Computed values

## cluster of 5 iron atoms on the otherwise adsorbate-free (110) face of rutile TiO2, lowest-energy flat-lying configuration
r2SCAN+rVV10 results
remark: depends on the slab's thickness
shortest Fe-Fe distance within the cluster: 2.42 Å
shortest distance to a surface O atom: 2.00 Å
net Bader charge on the cluster: 2.48 e
net Hirshfeld spin moment on the cluster: 16.1 μB
adhesion energy against the free cluster frozen in this shape (positive if bound): 8.54 eV